Computed values

Within rev-vdW-DF2//r2SCAN+rVV10, the reaction PH3(g) → PH2* + H* (dissociative adsorption; PH2 goes to the Ga atom and H to the N atom) at two bonded surface atoms (bare Ga and bare N) on clean GaAs(110) surface (surface supercell of 1.35 nm²) (remark: not checked against measurements) is found to have a pre-reaction adsorption energy, negative when bound of -0.67 eV, an overall reaction energy, from the separated reactants to the product of -1.46 eV and a reaction energy at the most stable site found, from separated reactants to product of -1.78 eV.

Within HSE06-D3(BJ)//r2SCAN+rVV10, the etch step SF6(g) → F (on 1 W) + SF5 (on 1 O) (SF6 breaking its S-F bond) on m-WO₃(001), clean surface (cell area 1.08 nm²) (remark: not checked against measurements) is found to have a binding energy of the reactant on the surface before reaction (negative if bound) of -0.40 eV, a reaction energy ΔEr from the isolated reactants to the product of 0.04 eV and an energy of the lowest-lying product found for the same dissociation relative to the separated reactants (connectivity may differ from that written) of -0.04 eV.

The reaction CH3(g) + H* → CH4(g) (abstraction by a radical) at a surface Ge atom next to Si on hydrogen-covered Si(001) with a (2×1) reconstruction (simulation cell of area 2.36 nm²) was studied in HSE06-D3(BJ)//r2SCAN+rVV10 (remark: not checked against measurements), where its reactant Ead (negative for exothermic adsorption) equals -0.16 eV, its final-state energy with the by-product desorbed, referenced to the isolated reactants equals -1.57 eV, its reaction energy ΔEr before product desorption, referenced to the separated reactants equals -1.73 eV and its energy change on desorption of the product molecule (adsorbed → gas) equals 0.17 eV.

The ligand transfer F* + AlCl(CH3)2 → Cl* + AlF(CH3)2, which hands Cl to the added Zr atom (originally bonded to 6 F; already with 1 Cl in place of as many F) on β-ZrF4(100) with one added ZrF4 unit (1.54 nm² cell) was studied in ωB97M-V//r2SCAN+rVV10 (remark: not checked against measurements), where its binding energy of the reactant on the surface before reaction (negative if bound) equals -1.58 eV, its energy change of reaction, separated reactants to products after desorption equals 0.30 eV, its ΔE from separated reactants to adsorbed products, prior to desorption equals -1.38 eV, its energy of the desorbed gaseous product relative to its adsorbed state equals 1.68 eV and its ΔE (separated reactants → separated products, most stable surface structure found) equals 0.09 eV.

Within rev-vdW-DF2//r2SCAN+rVV10, the reaction SiH3CH3(g) + H* → SiH2CH3* + H2(g) (exchange with a surface group; the two bonds swap partners) at a surface Ge atom on H-covered Ge(111) (1.25 nm² cell) (remark: not checked against measurements) is found to have a pre-reaction adsorption energy, negative when bound of -0.17 eV, an energy change on going from the separated reactants to the separated products of -0.38 eV, an energy of the adsorbed products relative to the separated reactants, before desorption of -0.42 eV and an energy needed to release the adsorbed product into the gas phase of 0.04 eV.

The reaction O-H* + InMe2(dmp) → O-InMe(dmp)* + CH4 (first ligand exchange; dmp = 3-dimethylaminopropyl) on a-InGaZnO₄ surface with an areal OH density of 6.9 × 10¹⁴ cm⁻² (simulation cell of area 1.16 nm²) was studied in HSE06-D3(BJ)//r2SCAN+rVV10 (remark: not checked against measurements; a bond of the adsorbed molecule has already changed; includes a rearrangement of the surface; one patch of a glass that a learned potential made), where its reactant Ead (negative for exothermic adsorption) equals -1.38 eV.

The reaction Pt(MeCp)Me3 → Pt(MeCp)Me2* + Me* (dissociative adsorption) on O(2×2)/Ir(111) with O at a quarter of a monolayer in fcc sites (surface supercell of 1.02 nm²) was studied in r2SCAN+rVV10 (remark: not checked against measurements), where its pre-reaction adsorption energy, negative when bound equals -1.32 eV and its overall reaction energy, from the separated reactants to the product equals -2.51 eV.

The reaction O-H* + SiH3(NsBu2) → O-SiH3* + HNsBu2 (first ligand exchange; NsBu2 = di-sec-butylamido) on a-SiO₂ surface with an areal OH density of 4.1 × 10¹⁴ cm⁻² (simulation cell of area 1.45 nm²) was studied in RPBE//r2SCAN+rVV10 (remark: not checked against measurements; one patch of a glass that a learned potential made), where its reactant Ead (negative for exothermic adsorption) equals 0.31 eV, its final-state energy with the by-product desorbed, referenced to the isolated reactants equals -0.77 eV, its energy of the separated products relative to the separated reactants for the best site identified equals -0.80 eV, its reaction energy ΔEr before product desorption, referenced to the separated reactants equals 0.02 eV and its energy change on desorption of the product molecule (adsorbed → gas) equals -0.79 eV.

The etch step (*N)2(*NH)Si(CH3) + HF(g) → (*N)2(*NH)SiF + CH4(g) (HF replacing CH3) on β-Si₃N₄(0001) (NH₂: 6.0 nm⁻², NH: 6.0 nm⁻²) (in-plane cell area of 1.50 nm²) was studied in r2SCAN+rVV10 (remark: not checked against measurements), where its initial-state adsorption energy Ead (negative for binding) equals -0.80 eV, its ΣE(isolated products) − ΣE(isolated reactants) equals -1.86 eV, its reaction energy before product desorption (relative to isolated reactants) equals -2.01 eV and its energy required to desorb the volatile reaction product equals 0.15 eV.

The etch step (*C)2(*CH)CH + H2O(g) → (*C)(*CH)CH(OH) + *CH (H2O breaking the C-C back bond) on diamond(100)-(2×1), with one H on each dimer atom (in-plane cell area of 1.01 nm²) was studied in HSE06-D3(BJ)//r2SCAN+rVV10 (remark: not checked against measurements), where its initial-state adsorption energy Ead (negative for binding) equals -0.11 eV and its energy of the product state with respect to the non-interacting reactants equals 3.58 eV.

The etch step *GaBr + Br2(g) → *GaBr-Br + Br (on 1 As), where Br is shared with Ga (Br2 splitting its Br-Br bond; once the site has reacted with 1 Br2) on bare GaAs(110) slab (in-plane cell area of 1.35 nm²) was studied in r2SCAN+rVV10 (remark: not checked against measurements), where its initial-state adsorption energy Ead (negative for binding) equals -0.83 eV and its energy of the product state with respect to the non-interacting reactants equals -1.72 eV.

The reaction H2S(g) → SH* + H* (dissociative adsorption; SH goes to the Al atom and H to the As atom) at two bonded surface atoms (bare Al and bare As) on clean AlAs(110) surface (simulation cell of area 1.36 nm²) was studied in RPBE//r2SCAN+rVV10 (remark: not checked against measurements), where its reactant Ead (negative for exothermic adsorption) equals -0.49 eV and its ΔE from reactants at infinite separation to product equals -0.70 eV.

The reaction O-H* + AlMe3 → O-AlMe2* + CH4 (first ligand exchange) on OH-covered a-Al₂O₃ with 7.2 OH nm⁻² (surface supercell of 1.11 nm²) was studied in ωB97M-V//r2SCAN+rVV10 (remark: not checked against measurements; one patch of a glass that a learned potential made), where its pre-reaction adsorption energy, negative when bound equals -1.82 eV, its energy change on going from the separated reactants to the separated products equals -3.35 eV, its energy of the adsorbed products relative to the separated reactants, before desorption equals -3.57 eV and its energy needed to release the adsorbed product into the gas phase equals 0.22 eV.

Within RPBE//r2SCAN+rVV10, the reaction GaMe3 → GaMe2* + Me* (dissociative adsorption) on Al(111) surface, no adsorbates or surface termination groups (surface supercell of 1.10 nm²) (remark: not checked against measurements) is found to have a pre-reaction adsorption energy, negative when bound of 0.33 eV and an overall reaction energy, from the separated reactants to the product of 0.20 eV.

The etch step CH3F(g) → CH3 (on 1 As) + F (on 1 Ga) (CH3F breaking its C-F bond) on bare In₀.₅Ga₀.₅As(110) slab (in-plane cell area of 1.46 nm²) was studied in RPBE//r2SCAN+rVV10 (remark: not checked against measurements; the alloy is an ordered stand-in), where its initial-state adsorption energy Ead (negative for binding) equals 0.00 eV and its energy of the product state with respect to the non-interacting reactants equals -0.91 eV.

The etch step (*Si)2SiCl2 + Br(g) → (*Si)SiBrCl2 + *Si• (Br• breaking the Si-Si back bond; once the site has reacted with 1 Cl2) on Si(100)-(2×1), with one Cl on each dimer atom (1.18 nm² cell) was studied in HSE06-D3(BJ)//r2SCAN+rVV10 with a ωB97M-V cluster correction (remark: not checked against measurements; includes the strain of a crowded layer; without the halogen atom's spin-orbit coupling), where its binding energy of the reactant on the surface before reaction (negative if bound) equals -0.23 eV.